First-principles data

According to DFT (r2SCAN), Cd4 Ni1 [Im-3m] has a mass per unit volume of 7.74 g cm⁻³, an energy relative to competing phases of 17 meV/atom, a cohesive energy per atom of 1.80 eV per atom and a DOS at E_F of 0.31 per eV per atom.

At the DFT (r2SCAN) level, LuScC [R3] shows a volume per atom of 19 Å³/atom.

At the DFT (r2SCAN) level, Ba3 Ir6 O19 Rb1 [P21] shows a mass per unit volume of 7.69 g cm⁻³, an energy relative to competing phases of 13 meV/atom, a cohesive energy per atom of 5.00 eV per atom and a DOS at E_F of 0.22 per eV per atom.

According to DFT (r2SCAN), K2 O4 Pd1 Zn2 [P42/m] has a mass per unit volume of 4.55 g cm⁻³, an energy relative to competing phases of 87 meV/atom and a cohesive energy per atom of 3.54 eV per atom.

According to DD-r²SCANH, Al2 C3 Mg1 Si1 [Pmn21] has a computed band gap of 3.1 eV.

According to DFT (r2SCAN), In1 Pt1 Th1 [P-62m] has a formation energy of -1.1 eV per atom.

According to r²SCAN+rVV10, the (010) surface of Cs2Te2 [Pbam] has an IP of 2.9 eV.

At the DFT (r2SCAN) level, Ni7 Si1 [P4332] shows a current spin polarization P (majority minus minority) of 73 %, a lowest intraband plasma frequency over all polarization directions of 3.76 eV, a maximum directional plasma frequency ω_p,max of 3.76 eV, a ρλ of 11.6 10⁻¹⁶ Ω m², a ρ_0λ along the optimal transport axis of 11.6 10⁻¹⁶ Ω m² and a ρ_0λ along the worst transport axis of 11.6 10⁻¹⁶ Ω m².